Calculated properties

Ge3Si2C in P3m1, +1% biaxial strain in the (10-10) plane, other dimensions held by HSE06 => theoretical E_gap 0.0 eV
Au4Pb4BiSb3 in P-43m by HSE06 => maximum phonon frequency at Γ (simulation cell) 110.2 cm⁻¹, mixing enthalpy with respect to F-43m AuPbSb and F-43m AuPbBi -0.234 meV per atom
Cu3GeSr2 in R-3m, rhombohedral by optB88-vdW => ΔEf -0.2 eV atom⁻¹
ClGeN3 in P21/m, monoclinic, constrained to the PbN3Cl lattice by PBE0 => theoretical min. direct gap 4.340 eV
IrNbZn in P-62m, hexagonal by HSE06 (remark: doubtful: it includes the strain energy of another functional's geometry) => ΔEf -0.5 eV atom⁻¹
boron monosulfide (BS) in Fmm2, orthorhombic by HSE06+D3 => theoretical min. direct gap 4.275 eV
Pb2SeSn2Te3 in R3m, rhombohedral by PBEsol => average volume per atom 31 Å^3/atom
HfO4Pb in I-4m2, tetragonal, constrained to the HfSnO4 lattice by PBEsol => theoretical E_gap 1.8 eV
CuIn in P6/mmm, hexagonal by PBEsol => DOS within ~0.2 eV of EF 0.334 states/eV per atom
CuIrTa in Cmcm, orthorhombic by PBEsol => ΔEf -0.4 eV atom⁻¹
A15 AuTa3, (001) biaxial strain, ε = +1% by r²SCAN => density 17.12 g cm⁻³, average nearest-neighbor distance ⟨dNN⟩ 2.686 Å, minimum first-shell distance around Au 2.907 Å, maximum first-shell Au–neighbour separation r_max 2.940 Å, strain perpendicular to the (001) plane -0.561 %
Al2Cu4Y in I4/mmm, tetragonal by r2SCAN+SOC => theoretical E_gap 0.0 eV
Au2Rb2S3Se in Amm2, orthorhombic by LDA => average volume per atom 25 Å^3/atom
CsF3K2 in P-3m1, trigonal by HSE06 => average volume per atom 22 Å^3/atom
BaZrF6 in Fm-3m by PBEsol => ΔEf -3.8 eV atom⁻¹
TaPt2 in Cmcm by r²SCAN => wavenumber of the lowest-lying optical phonon at the Brillouin zone centre (negative if imaginary) 50.88 cm⁻¹
Cs6OSe2 in P-3m1, trigonal by r²SCAN => ΔEf -1.2 eV atom⁻¹
HfGaAl2 in I4/mmm by HSE06 => average volume per atom 17 Å^3/atom
BaGa2In2Mg4Sr in Amm2, orthorhombic by r²SCAN => DOS within ~0.2 eV of EF 0.490 states/eV per atom
ClGaS in R3m, rhombohedral, constrained to the AlSCl lattice by LDA => theoretical E_gap 2.4 eV
FePtRhV in Pmmm, orthorhombic, uniaxially strained by +1% along [001] by PBEsol+DMFT => largest local d moment surviving at long times in the paramagnet 1.731 Bohr magnetons, largest equal-time local magnetic moment of any d shell 2.383 Bohr magnetons, QP mass enhancement 2.820
InO4W in Cmmm, orthorhombic by mBEEF (remark: doubtful: it includes the strain energy of another functional's geometry) => ΔEf -1.9 eV atom⁻¹
NbC in P-6m2 by LDA => wavenumber of the lowest-lying optical phonon at the Brillouin zone centre (negative if imaginary) 514.6 cm⁻¹
CdIn2N8P2Zn3 in P1, triclinic by PBEsol => average volume per atom 12 Å^3/atom